Simulation summary

With r²SCAN, we obtain for LaYAgAu (space group Amm2) a V$_{zz}$(Au) of -18.5 ×10²¹ V/m², a η$_{Q}$(Au) of 0.39, an Au quadrupolar coupling magnitude of 245 MHz and a highest zero-field quadrupole resonance frequency of the Au nuclei of 126 MHz. With r²SCAN+U+rVV10, we obtain for V(SO$_{4}$)$_{2}$ (space group C2/m, #12) (T = 300 K) a median τ of heat-carrying phonons along the direction of lowest κ of 4.2 ps.